crystal  space group  theory  shortest Te nearest-neighbour distance [angstrom]  first-shell Te bond distance (max.) [angstrom]
ZrSeTe  P2₁/m, No. 11  r2SCAN+D3(BJ)  2.898  2.916